First-principles data

DFT (PBEsol) run on ordered Cd0.5Zn0.5Te (space group P3m1) (remark: without LO-TO splitting) finished: highest Γ-point phonon frequency = 175 cm^-1
MACE-MPA-0 (machine-learned potential) run on PbBi2SnO6 (space group R32) (remark: without LO-TO splitting) finished: highest Γ-point phonon frequency = 557 cm^-1
EAM (force field) run on ordered W0.5Mo0.5Co3 (space group P-6m2) (remark: without LO-TO splitting) finished: highest Γ-point phonon frequency = 294 cm^-1
SevenNet-l3i5 (machine-learned potential) run on Hg2Cd2S3Se (space group P3m1) (remark: without LO-TO splitting) finished: highest Γ-point phonon frequency = 270 cm^-1